{"formula": "ZrGeO4", "sg": "F222", "case": "under +1.5% of biaxial strain in the (110) plane (on the ordered crystal's own axes)", "xc": "PBEsol", "calculated largest energy gap near the Fermi level [eV]": 3.034, "calculated electronic gap between occupied and empty levels [eV]": 3.034}